Simulation summary

- amorphous InGaZnO$_{4}$ quenched at 270 K/ps, O atom (bonded to 2 In and 2 Zn; 3.83 Å from the defect) at an O vacancy holding two H (charge 0; as two H on metals; the missing O was bonded to 2 In and 1 Ga; nearest metals Ga at 1.8 Å, In at 2.3 Å, Zn at 2.8 Å, In at 2.9 Å and Zn at 3.5 Å): DFT (r2SCAN) (remark: such values missed their lab check; a learned potential made the glass; includes a lasting rearrangement of the glass) ¹⁷O quadrupolar coupling constant C_Q 1.68 MHz, EFG asymmetry parameter η 0.41
- a-In–Ga–Zn–O with cation ratio In:Ga:Zn = 3:1:1, O atom (bonded to 3 In and 1 Ga; 3.32 Å from the defect) at an O vacancy (charge +2; the missing O was bonded to 1 In and 2 Ga; nearest metals Ga at 2.0 Å, In at 2.1 Å, Ga at 2.3 Å, Zn at 2.7 Å and In at 3.4 Å): DFT (r2SCAN) (remark: not checked against measurements; a learned potential made the glass; without the cell's charged background, about 0.2 eV higher per unit of positive charge; with the core hole its sign may differ) initial-state O 1s core-level shift (CLS) from the mean O binding energy in the defect-free film 0.59 eV, initial-state chemical shift of the O 1s XPS binding energy from the same atom's defect-free value 0.24 eV